Simulation summary

tetragonal Y$_{4}$AsTe$_{3}$(100) in I4/mmm, 6.0 Å slab
functional: HSE
calculated band gap E$_{g}$: 0.00 eV

UCuSb2 in P4/nmm, (101) surface, 3.9 Å film
functional: PBEsol+SOC
total magnetic moment per atom: 0.58 μB per atom

MgAg8Sn2 in C2/m, (110) surface, 3.9 Å film
functional: vdW-DF2
density of states N(E) averaged over approximately E$_{F}$ ± 0.2 eV: 0.434 states/eV per atom

tetragonal CuNiTe in P4/nmm
functional: r²SCAN
mean atomic volume: 15.9 Å^3/atom

TaPt12In3 in P4/mmm, Zn substituting for In (site 1 of 2), 1 in 6
functional: r²SCAN
density of states N(E) averaged over approximately E$_{F}$ ± 0.4 eV: 0.515 states/eV per atom

tetragonal Pd$_{6}$PtCr in P4/mmm
functional: mBEEF
density of states N(E) averaged over approximately E$_{F}$ ± 0.4 eV: 1.216 states/eV per atom
DOS spin polarization near E$_{F}$: 39.92 %
largest on-site spin moment: 3.503 Bohr magnetons

HfTi3Nb2N6 in P4/mmm
functional: BEEF-vdW
density of states N(E) averaged over approximately E$_{F}$ ± 0.4 eV: 0.432 states/eV per atom

RhPd3As8 in R-3, Au substituting for Pd, 1 in 6
functional: MS0
density of states N(E) averaged over approximately E$_{F}$ ± 0.4 eV: 0.251 states/eV per atom

hexagonal InAg in P6/mmm, neutral antisite Ag on the In sublattice (site 1 of 2), 36-atom supercell
functional: TM
density of states N(E) averaged over approximately E$_{F}$ ± 0.4 eV: 0.361 states/eV per atom

monoclinic PbBa$_{4}$SeI$_{2}$ in P2/m, S atom occupying an I lattice site (site 1 of 2), 1-in-8 replacement
functional: r2SCAN+rVV10
ΔE$_{sub}$: -0.27 eV

monoclinic Ni$_{3}$FeP$_{2}$ in C2/c, neutral antisite P on the Ni sublattice (12-fold site), 24-atom supercell
functional: GGA-PBEsol
average outward breathing displacement of the defect's nearest neighbours: 0.040 Å
greatest distance moved by any host atom: 0.831 Å

monoclinic ordered Sr$_{0.2}$Ca$_{0.8}$S in C2/m, neutral vacancy on the Ca sublattice (site 2 of 2), 30-atom supercell, referenced to the pure elements
functional: r²SCAN
formation energy: 8.15 eV

SnS in P4/nmm, (001) surface, 11.8 Å film
functional: r2SCAN-L
specific surface energy: 0.06 J m-2

La2NiAgZn in P21/m, (010) surface, 4.5 Å film
functional: HSE
calculated band gap E$_{g}$: 0.00 eV

tetragonal AgAuSc(100) in P4/nmm, 7.0 Å slab
functional: GGA-PBEsol
electron work function: 3.78 eV

NbCo in P63/mmc, (10-10) surface, 12.9 Å film
functional: GGA-PBEsol
specific surface energy: 2.93 J m-2

orthorhombic Ni$_{3}$RhRu$_{4}$ in Imm2
functional: PBEsol+DMFT
highest long-lived on-site d-electron moment in the paramagnetic (PM) phase: 0.176 Bohr magnetons
highest instantaneous on-site magnetic moment of the d electrons: 1.587 Bohr magnetons
mass enhancement m*/m: 1.373

CaPt3B in P-6m2, neutral Pt vacancy, 30-atom cell, from the pure elements
functional: HSE
remark: doubtful: it includes the strain energy of another functional's geometry
formation energy: 2.53 eV

monoclinic PbGe$_{3}$SSe$_{3}$ in Cm
functional: r²SCAN
remark: doubtful: it relaxed to a cell whose proportions differ from the given one's by over 8%
mean atomic volume: 24.6 Å^3/atom

tetragonal Co$_{6}$TaZrSc$_{4}$ in I4/mmm
functional: LDA
density of states N(E) averaged over approximately E$_{F}$ ± 0.4 eV: 0.887 states/eV per atom
DOS spin polarization near E$_{F}$: 2.52 %
largest on-site spin moment: 0.340 Bohr magnetons

trigonal Al$_{3}$Co$_{5}$ZnSi$_{6}$ in P31m, long dopant–dopant distance
functional: HSE
remark: doubtful: it includes the strain energy of another functional's geometry
pair binding energy (negative = bound): 0.738 eV

tetragonal Ni$_{9}$CeSi$_{2}$ in I4$_{1}$/amd, neutral vacancy on the Ni sublattice (12-fold site), 24-atom supercell
functional: GGA-PBEsol
density of states N(E) averaged over approximately E$_{F}$ ± 0.4 eV: 1.223 states/eV per atom

sphalerite-type CdTe, Nb atom occupying a Cd lattice site, 12.5% Nb substitution
functional: HSE
remark: doubtful
calculated largest gap near E$_{F}$: 0.781 eV
experiment: undoped CdTe (zincblende, F-43m): band gap = 1.56 eV (300 K)

Sc2RuBi in P4/mmm, Zr substituting for Sc, 1 in 16
functional: r2SCAN+rVV10
remark: doubtful: it includes the strain energy of another functional's geometry
ΔE$_{sub}$: 0.44 eV

monoclinic Zn$_{5}$MgO$_{6}$ in C2/m
functional: EV93
effective mass of electrons: 0.23 m_0

trigonal Sn$_{2}$HfS$_{2}$Se$_{4}$ in P3m1, P atom occupying a S lattice site (next to 3 Hf), 1-in-8 replacement
functional: CAM-B3LYP
remark: doubtful: a missing or small moment may come from starting with too little spin, or none
calculated largest gap near E$_{F}$: 1.492 eV
M$_{tot}$ per cell: 0.000 Bohr magnetons
largest on-site spin moment: 0.000 Bohr magnetons

Li2CaBr4 in C2/m, (110) surface, 4.0 Å film
functional: r²SCAN
ionization potential (IP): 7.20 eV

PtBr2I2 in P-1, Ga substituting for Pt, 1 in 6
functional: HSE06+D3(BJ)
calculated largest gap near E$_{F}$: 1.386 eV
calculated electronic gap between occupied and empty levels: 0.000 eV

tetragonal InSc$_{2}$S$_{4}$ in I4$_{1}$/amd, Se atom occupying a S lattice site, 1-in-16 replacement
functional: WC
remark: doubtful: it includes the strain energy of another functional's geometry
ΔE$_{sub}$: 0.46 eV

tetragonal Al$_{3}$Pt$_{2}$Rh(110) in P4/mmm, 6.2 Å slab
functional: GGA-PBEsol
density of states N(E) averaged over approximately E$_{F}$ ± 0.2 eV: 0.447 states/eV per atom

K2ScSbTe4 in P2/m, neutral Sb vacancy, 32-atom cell
functional: r²SCAN
calculated largest gap near E$_{F}$: 1.503 eV

orthorhombic Bi$_{2}$Ca$_{3}$NaH in Immm
functional: HSE
calculated lowest direct bandgap: 1.866 eV